Al1 In3 N8 Sc4 (Pm), neutral aluminum-on-indium antisite defect (site 2 of 3), 32-atom supercell, referenced to the pure elements; MACE-MPA-0 (machine-learned potential); defect formation energy -2.3 eV
Hf1 In2 (I41/amd), (0 0 1) face, d_slab = 13.4 Å; r²SCAN+SOC (remark: doubtful: it includes the strain energy of another functional's geometry); γ_surf 1.2 J/m²